Calculated properties

According to VASP (PBE+U), the Cd center in a 700 nm layer of Ga13In23N36 doped at 1·10¹⁷ cm⁻³ has a η_PV of 8.81 %.

At the VASP (HSE06 on PBE+U geometries) level, Cd in 700 nm of Ga14In22N36, doped to 1e17 cm⁻³ shows a η_PV of 14.1 %.